First-principles data

| Formula | Space group | System | Method | Remark | Static dielectric constant κ |
|---|---|---|---|---|---|
| ordered Cs0.5Na0.5MgSb0.25As0.75 | I4mm | -2.4% biaxial strain in the (001) plane | PBEsol | doubtful | 12.7 |
| ordered ThNBr0.75Cl0.25 | I4mm | - | r2SCAN | - | 21.6 |
| WPbBaO6 | P312 | - | r2SCAN | - | 25.9 |
| Y2ScInN4 | Cmmm | at 4 GPa | PBEsol | doubtful | 76.3 |
| GaNa2LuS4 | I-4 | - | PBEsol | - | 7.5 |
| Li3TaO4 | C2/m | -1% biaxial strain in the (001) plane | PBEsol | - | 28.6 |
| K2NiF4-type SnBa2O4 | - | - | r2SCAN+D3(BJ) | - | 16.8 |
| Zn3BeS4 | Amm2 | - | r2SCAN | - | 8.3 |
| NbTl2KSe4 | I-42m | - | r2SCAN | - | 16.1 |
| SnBaF6 | R-3m | -2% uniaxial strain along [11-20] | r2SCAN | - | 8.3 |
| GaTlMg2Li2O6 | C2 | +1.5% biaxial strain in the (001) plane, other dimensions held | PBEsol | - | 23.4 |
| AgK4Cl5 | R-3m | - | r2SCAN+D3(BJ)-ATM | - | 5.6 |